First-principles data

Compound	Case	Theory	Remark	Result
extra H atom at an interstitial site in an amorphous HfO₂ stack between TiN(001) electrodes, O-enriched by 5.2 per nm²	9.9 Å from the electrode's outer plane at interface 1, in the amorphous HfO2, 8.6×10¹³ per cm²	r²SCAN	one site in one model	charge state adopted at the electrode's Fermi energy 1 e; number of electrons the electrode gains from the defect, from Bader analysis 0.34; net Bader charge of the H atom 0.63 e; distance from the H atom to its nearest bonded neighbour, O 0.970 angstrom
V_O defect in a stack of a-HfO₂ sandwiched between TaN(001) electrodes, with added O at an areal density of 4.8 nm⁻²	5.7 Å from the electrode's outer plane at interface 1, in the amorphous HfO2, at a site bonded to 3 Hf, 8.0×10¹³ per cm²	r²SCAN	one site in one model; only metastable here; another charge is nearly as low	charge state adopted at the electrode's Fermi energy 0.00 e; number of electrons the electrode gains from the defect, from Bader analysis -0.01; shortest Hf···Hf distance across the vacancy site 3.30 angstrom